Computed values

crystal; space group; case; method; conduction band minimum below the vacuum level [eV]
Ca5As4P4; C2/m; (010) surface, ending in Ca over CaAs2, from the bulk band edges; DFT-r2SCAN; 2.53
Al2SeO6 (101); Pnnm; top layer O, then AlO, from the bulk band edges; DFT-r2SCAN; 4.48